{"formula": "CrHf₃N₄", "sg": "R3̄m, no. 166", "xc": "DFT-HSE06", "magnetization M [μ_B/atom]": 0.24}
{"formula": "Cd₄Rh₂Mn", "sg": "P4/mmm, no. 123", "case": "on the lattice of MnRh2Ga4", "xc": "BEEF-vdW", "magnetization M [μ_B/atom]": 0.00}
{"formula": "CuLaSb₂O₇Cl", "sg": "P4/mmm, no. 123", "case": "at 12 GPa", "xc": "DFT-r2SCAN", "magnetization M [μ_B/atom]": 0.09}
{"formula": "CoNi5", "sg": "P4/mmm", "case": "+1% biaxial strain in the (001) plane", "xc": "HSE03", "magnetization M [μ_B/atom]": 1.00}
{"formula": "CoO", "sg": "F-43m", "case": "spins tetrahedral", "xc": "rVV10", "magnetization M [μ_B/atom]": 0.00}
{"formula": "FeMnCsO₆", "sg": "P3̄1m, no. 162", "xc": "DFT-HSE06", "remark": "not the ground state", "magnetization M [μ_B/atom]": 0.55}
{"formula": "GaFe₅V₄", "sg": "P4/mmm, no. 123", "xc": "WC", "magnetization M [μ_B/atom]": 0.23}
{"formula": "Ga₂Rh₃Mn", "sg": "P3̄m1, no. 164", "case": "spins up-down-up-down", "xc": "DFT-r2SCAN", "magnetization M [μ_B/atom]": 0.00}
{"formula": "PtPdFe₄B₄", "sg": "P4/m, no. 83", "case": "spins ferromagnetic", "xc": "WC", "magnetization M [μ_B/atom]": 0.73}
{"formula": "MnNaAsO₄", "sg": "I4̄, no. 82", "case": "spins parallel", "xc": "DFT-PBEsol", "magnetization M [μ_B/atom]": 0.71}
{"formula": "GaFe₇", "sg": "I4/mmm, no. 139", "xc": "DFT-r2SCAN", "magnetization M [μ_B/atom]": 2.23}
{"formula": "CoAg₂SiTe₄", "sg": "I4̄, no. 82", "xc": "DFT-PBEsol", "remark": "not the ground state", "magnetization M [μ_B/atom]": 0.31}
{"formula": "Al₃PtFe₂", "sg": "P4/mmm, no. 123", "case": "-2% uniaxial strain along [100]", "xc": "DFT (LDA)", "magnetization M [μ_B/atom]": 0.08}
{"formula": "SnCo₇", "sg": "Fm3̄m, no. 225", "case": "+2.4% uniaxial strain along [110]", "xc": "DFT-PBEsol", "magnetization M [μ_B/atom]": 1.23}
{"formula": "Co₇Rh", "sg": "P6̄m2, no. 187", "case": "-1.2% biaxial strain in the (11-20) plane", "xc": "DFT-PBEsol", "magnetization M [μ_B/atom]": 1.49}
{"formula": "SnCo₂Mn", "sg": "Fm3̄m, no. 225", "case": "+1.5% biaxial strain in the (111) plane", "xc": "DFT-r2SCAN", "magnetization M [μ_B/atom]": 1.32, "experimental value": "unstrained SnCo2Mn (L2_1 Heusler, Fm-3m): saturation moment per atom = 1.25 μB (magnetic measurements)"}